1. interstitial hydrogen near the interface between amorphous SiO₂ and monolayer MoS₂, interface 1, 0.4 Å deep in monolayer MoS₂, binds 1 O when in charge state +1 and 1 H when in charge state -1: TASK (remark: one site in one model; a metastable level in HSE06; includes a wider rearrangement of the stack; its depth differs with its charge; the same calculation in HSE06 missed its lab check) (+1/0) charge transition level above the VBM of monolayer MoS₂ 1.38 eV
2. interstitial oxygen near the interface between amorphous HfO₂ and monolayer MoS₂, 0.1 Å into the monolayer MoS2 from interface 2, bonded to 3 Hf at charge +2, bonded to 3 Hf at charge -2: TASK (remark: one site in one model; a metastable level in HSE06; the defect moves or rebonds away from this site; its depth differs with its charge; the same calculation in HSE06 missed its lab check) (-1/-2) charge transition level above the VBM of monolayer MoS₂ 1.05 eV